{"compound": "monoclinic Ga4Al2N5Sb", "space_group": "Pm", "method": "PBEsol", "remark": "doubtful", "density of states within about 0.4 eV of the Fermi level [states/eV per atom]": 0.107}
{"compound": "trigonal Sn2V4C3Ge3", "space_group": "P3m1", "method": "LDA", "density of states within about 0.4 eV of the Fermi level [states/eV per atom]": 0.809, "spin polarisation near the Fermi level [%]": 6.20, "largest spin moment on one atom [μB]": 1.595}